Computed values

crystal & system & theory & remark & principal ¹⁷⁷Hf hyperfine value (smallest in size) [MHz] & principal ¹⁷⁷Hf hyperfine value (middle in size) [MHz] & principal ¹⁷⁷Hf hyperfine value (largest in size) [MHz] \\
\hline
m-hafnium oxide & complex formed by substitutional F on the O site and substitutional La on the Hf site, charge +1, spin 1/2, on the O site with 3 Hf at a mean 2.08 Å, about C1 symmetry, nucleus: Hf with 7 O at 2.02 to 2.46 Å, 2.04 Å from the atom with the most spin & HSE06 & the isotropic part lacks core polarization & -21.5 & -22.5 & -25.0 \\